Simulation summary

MgZn4Se5 (P3m1), electrons
functional: HSE06 + SOC
maximum PF/τ at room temperature: 1.5 ×10¹⁰ W/(m K² s)
maximum PF/τ at 600 K: 3.7 ×10¹⁰ W/(m K² s)

Sn$_{5}$Bi$_{2}$S$_{8}$ (P$\bar{3}$m1), conduction electrons
functional: HSE06 + SOC
maximum PF/τ at room temperature: 4.8 ×10¹⁰ W/(m K² s)
maximum PF/τ at 600 K: 12 ×10¹⁰ W/(m K² s)
maximum PF/τ at 900 K: 19 ×10¹⁰ W/(m K² s)

Ba4SrTe5 (R-3m), electrons
functional: HSE06 + SOC
maximum PF/τ at room temperature: 9.7 ×10¹⁰ W/(m K² s)
maximum PF/τ at 600 K: 23 ×10¹⁰ W/(m K² s)
maximum PF/τ at 900 K: 40 ×10¹⁰ W/(m K² s)

Zn2Ti3O8 (P4332), holes
functional: r2SCAN + SOC
maximum PF/τ at 600 K: 17 ×10¹⁰ W/(m K² s)
maximum PF/τ at 900 K: 18 ×10¹⁰ W/(m K² s)

NiGeS3 (C2/m), holes
functional: HSE06 + SOC
maximum PF/τ at room temperature: 7.3 ×10¹⁰ W/(m K² s)

stetindite (CeSiO$_{4}$), conduction electrons
functional: HSE06 + SOC
remark: The electrons are so heavy that they may hop rather than move in bands, which the calculation assumes
maximum PF/τ at room temperature: 7.6 ×10¹⁰ W/(m K² s)
maximum PF/τ at 600 K: 5.6 ×10¹⁰ W/(m K² s)
maximum PF/τ at 900 K: 4.2 ×10¹⁰ W/(m K² s)

Y$_{2}$O$_{2}$CN$_{2}$ (P6$_{3}$/mmc), conduction electrons
functional: HSE06 + SOC
maximum PF/τ at room temperature: 4.0 ×10¹⁰ W/(m K² s)
maximum PF/τ at 600 K: 12 ×10¹⁰ W/(m K² s)
maximum PF/τ at 900 K: 25 ×10¹⁰ W/(m K² s)

PaCl5 (C2/c), holes
functional: r2SCAN + SOC
maximum PF/τ at room temperature: 6.2 ×10¹⁰ W/(m K² s)
maximum PF/τ at 600 K: 10 ×10¹⁰ W/(m K² s)
maximum PF/τ at 900 K: 12 ×10¹⁰ W/(m K² s)

SnMgLa$_{2}$O$_{6}$ (R$\bar{3}$), conduction electrons
functional: HSE06 + SOC
peak thermoelectric power factor per relaxation time at room temperature for a thermopower magnitude of 100 μV/K or more: 3.5 ×10¹⁰ W/(m K² s)
peak thermoelectric power factor per relaxation time at 600 K for a thermopower magnitude of 100 μV/K or more: 20 ×10¹⁰ W/(m K² s)

C$_{4}$H$_{2}$KN$_{3}$O (P2$_{1}$/c), conduction electrons
functional: HSE06 + SOC
remark: The electrons are so heavy that they may hop rather than move in bands, which the calculation assumes
maximum PF/τ at room temperature: 6.6 ×10¹⁰ W/(m K² s)
maximum PF/τ at 600 K: 6.0 ×10¹⁰ W/(m K² s)
maximum PF/τ at 900 K: 5.3 ×10¹⁰ W/(m K² s)

alpha-FeP4 (P21/c), holes
functional: r2SCAN + SOC
remark: The undoped crystal's own electrons and holes change the coefficient by 10 μV/K or more up to 10¹⁸ per cm³ at 900 K, and the second set's often at heavier doping and lower temperature too. Those values hang on the gap, and on giving electrons and holes the same relaxation time. r2SCAN usually makes a gap too narrow
maximum PF/τ at room temperature: 10 ×10¹⁰ W/(m K² s)
maximum PF/τ at 600 K: 19 ×10¹⁰ W/(m K² s)
maximum PF/τ at 900 K: 22 ×10¹⁰ W/(m K² s)

Pd2As (Cmc21), electrons
functional: r2SCAN + SOC
remark: The undoped crystal's own electrons and holes change the coefficient by 10 μV/K or more up to 10²¹ per cm³ at 300 K, up to 10²¹ at 600 K and up to 10²¹ at 900 K, and the second set's often at heavier doping and lower temperature too. Those values hang on the overlap, and on giving electrons and holes the same relaxation time. r2SCAN can close a real gap. HSE06 gives these bands no gap
maximum PF/τ at room temperature: 1.1 ×10¹⁰ W/(m K² s)
maximum PF/τ at 600 K: 0.60 ×10¹⁰ W/(m K² s)

Sr2TiO4 (P21/c), holes
functional: r2SCAN + SOC
remark: The holes are so heavy that they may hop rather than move in bands, which the calculation assumes
maximum PF/τ at room temperature: 7.6 ×10¹⁰ W/(m K² s)
maximum PF/τ at 600 K: 9.6 ×10¹⁰ W/(m K² s)
maximum PF/τ at 900 K: 10 ×10¹⁰ W/(m K² s)

rankinite (Ca$_{3}$Si$_{2}$O$_{7}$), hole-type charge carriers
functional: r2SCAN + SOC
maximum PF/τ at 900 K: 9.0 ×10¹⁰ W/(m K² s)

Mo$_{2}$WTe$_{4}$Se$_{2}$ (P3m1), conduction electrons
functional: r2SCAN + SOC
remark: The undoped crystal's own electrons and holes change the coefficient by 10 μV/K or more up to 10¹⁸ per cm³ at 600 K and up to 10¹⁹ at 900 K, and the second set's often at heavier doping and lower temperature too. Those values hang on the gap, and on giving electrons and holes the same relaxation time. r2SCAN usually makes a gap too narrow. HSE06 gives these bands a gap of 0.71 eV
maximum PF/τ at room temperature: 5.6 ×10¹⁰ W/(m K² s)
maximum PF/τ at 600 K: 13 ×10¹⁰ W/(m K² s)
maximum PF/τ at 900 K: 21 ×10¹⁰ W/(m K² s)

HfTiS6 (Pm), holes
functional: r2SCAN + SOC
remark: The undoped crystal's own electrons and holes change the coefficient by 10 μV/K or more up to 10¹⁹ per cm³ at 900 K, and the second set's often at heavier doping and lower temperature too. Those values hang on the gap, and on giving electrons and holes the same relaxation time. r2SCAN usually makes a gap too narrow. HSE06 gives these bands a gap of 1.46 eV
peak thermoelectric power factor per relaxation time at room temperature for a thermopower magnitude of 100 μV/K or more: 11 ×10¹⁰ W/(m K² s)